When CaGeSe2 (space group Pm) is calculated with r2SCAN+rVV10 and r2SCAN, the elastic tensor component C46 is 2.6 GPa.